Simulation summary

Formula; Theory; Remark; low-frequency dielectric constant
a-As₂₃Ge₃₇Se₄₀; DFT (r2SCAN); a learned potential made the glass; 15.429
a-HfO₂-Sc₂O₃ (32.5 mol% Sc₂O₃, balance HfO₂); DFT (r2SCAN); a learned potential made the glass; 19.445